Computed values

[PBEsol+DMFT] Zn5Cu4Mn (P4/mmm): largest paramagnetic-state d-shell local moment at long times = 2.719 μB, instantaneous d-shell moment (maximum over sites) = 3.057 μB
[mBEEF] Ir2TaYSb2 (Pmn21): harmonic average of the effective mass of holes over crystal directions = 0.715 mₑ
[TASK] Ga2SeTe2 (Imm2), uniaxially strained by +2.25% along [100], zero transverse strain (remark: doubtful): conduction-band effective mass = 0.23 mₑ
[PBEsol] Fe3Co2Ni7 (C2), -2% biaxial strain in the (001) plane: average DOS within approximately ±0.4 eV of the Fermi level = 0.852 states/eV per atom, spin polarization P close to the Fermi level = -42.71 %, highest spin magnetic moment among all atomic sites = 2.693 μB, E_strain = 13.42 meV per atom, direction-averaged in-plane stress σ_ip (positive for tension) = -10.96 GPa
[LDA] BaHSI (P63mc): formation enthalpy = -1.61 eV/atom
[r²SCAN+rVV10] Ti5Co6Ta (Cmmm): calculated band gap = 0.00 eV
[r²SCAN] SnMg5Se4Te2 (P3m1): V/N = 30.3 Å³/atom
[PET-OMat-S (machine-learned potential)] NdS3 (Cmcm) (remark: doubtful: it includes the strain energy of another functional's geometry): formation enthalpy = -1.07 eV/atom
[MACE-MPA-0 (machine-learned potential)] SnAlMo4 (I422): softest optical mode frequency at q = 0 (negative if unstable) = 35.66 cm⁻¹
[LAK] InSc3O (Pm-3m), uniaxially strained by +1.5% along [111], zero transverse strain: average DOS within approximately ±0.2 eV of the Fermi level = 0.751 states/eV per atom, E_strain = 1.627 meV per atom, uniaxial stress (tension positive) = 2.904 GPa
[r²SCAN+D3(BJ)] gallium(III) oxide (Pnma), +2.25% [100] uniaxial strain: longest Ga bond length in the first coordination shell = 1.985 Å, ⟨ε_⊥⟩ = -0.677 %
[AM05] BiAu3Na2RbSb (R3m): calculated minimum direct band gap = 0.342 eV
[PET-OMat-S (machine-learned potential)] AgIr7 (Fmm2): K_0 = 294 GPa
[HSE06] Sn2TaS4Se2 (C2/m) (remark: doubtful: it includes the strain energy of another functional's geometry): formation enthalpy = -0.54 eV/atom
[r²SCAN] Be3Ba3As2PH3 (R3): conduction-band effective mass = 0.81 mₑ
[B3PW91] Al2MgGeO6 (P-3m1), constrained to the MgAl2SnO6 lattice: calculated band gap = 0.78 eV
[r²SCAN] Ta2V2CrRh (P-1): calculated band gap = 0.00 eV
[PBEsol] Al5Ru2Ta (I4/mmm): single-crystal elastic constant C33 = 207.7 GPa, single-crystal elastic constant C44 = 98.07 GPa, ν_H = 0.254, polycrystalline P-wave velocity = 6.010 km s⁻¹, aggregate shear-wave velocity V_S = 3.450 km s⁻¹, θ_D from elastic constants = 465.3 K
[MS-PBEl] MnCu4Hg5 (P4/mmm): average DOS within approximately ±0.2 eV of the Fermi level = 0.306 states/eV per atom, highest spin magnetic moment among all atomic sites = 4.020 μB
[PBEsol+U+SOC] DyRbSe2 (R-3m): total magnetic moment per atom = 1.22 μB per atom
[r²SCAN+rVV10] molybdenum monoboride (I41/amd): average DOS within approximately ±0.2 eV of the Fermi level = 0.311 states/eV per atom
[MACE-MPA-0 (machine-learned potential)] GeSi3 (P-4m2), constrained to the SnSi3 lattice: G_VRH = 37.63 GPa, Young's modulus (Voigt–Reuss–Hill average) = 87.92 GPa, single-crystal elastic constant C11 = 104.3 GPa, single-crystal elastic constant C12 = 11.17 GPa, single-crystal elastic constant C13 = 23.15 GPa, single-crystal elastic constant C33 = 75.56 GPa
[r²SCAN] Rh3Cu2Ag2 (I4mm): total magnetic moment per atom = 0.05 μB per atom
[HSE06] Bi2Ga2Te5 (P-3m1) (remark: doubtful: it includes the strain energy of another functional's geometry): formation enthalpy = -0.22 eV/atom
[PBEsol] AgCd2GaTe4 (Pm) (remark: without LO-TO splitting): highest optical phonon frequency at Γ = 207 cm⁻¹
[PBEsol] FeCaSrN2 (C2/m) (remark: doubtful): conduction-band effective mass = 2.92 mₑ
[HSE06] Al5InPSb5 (P3m1): calculated band gap = 0.40 eV
[PET-MAD-S 1.6 (machine-learned potential)] Mg6Ca3Sb2NAs3 (P31m): V/N = 24.1 Å³/atom
[MACE-MPA-0 (machine-learned potential)] InAu4Sb3 (Cmmm), -1.5% isotropic strain within the (010) plane: E_strain = 5.002 meV per atom, direction-averaged in-plane stress σ_ip (positive for tension) = -2.354 GPa
[r²SCAN] Sc7Ge2Te2 (Imm2), +1.5% uniaxial strain along [001], other dimensions held: average DOS within approximately ±0.4 eV of the Fermi level = 0.881 states/eV per atom, E_strain = 1.460 meV per atom, uniaxial stress (tension positive) = 1.627 GPa
[r²SCAN] ZnTiSc2N (P4/mmm), -4.5% [001] uniaxial strain: unit-cell parameter a = 4.415 Å, lattice parameter c = 3.955 Å, mass density = 4.678 g/cm3, average nearest-neighbor distance ⟨d_NN⟩ = 2.267 Å, minimum distance from Ti to its nearest neighbors = 1.977 Å, longest Ti bond length in the first coordination shell = 1.977 Å
[r²SCAN] Cu2AgPTe4 (Aem2): mass density = 5.961 g/cm3, average nearest-neighbor distance ⟨d_NN⟩ = 2.567 Å, unit-cell parameter a = 8.346 Å, lattice constant b = 9.114 Å, lattice parameter c = 11.37 Å